First-principles data

1. 4H-SiC (space group P63mc), Mg on Si's site next to vanadium (V, which isn't a vacancy) on Si's site, 4H polytype, charge -2, spin 1/2, on the quasi-cubic site of Si and the quasi-cubic site of Si, about C1 symmetry, nucleus: Si with 4 C at 1.81 to 1.91 Å, 3.1 Å from the atom with the most spin: HSE06 hybrid DFT (remark: the isotropic part lacks core polarization) smallest-magnitude principal value of the ²⁹Si hyperfine tensor -22.4 MHz, intermediate-magnitude principal value of the ²⁹Si hyperfine tensor -22.9 MHz, ²⁹Si A-tensor eigenvalue of greatest magnitude -26.6 MHz